First-principles data

compound; method; remark; E_diss at 0 K [eV]
dissociation of gas-phase SOCl⁺ into SO⁺ and Cl; ωB97M-V//ωB97X-D3(BJ); not checked against measurements; 3.17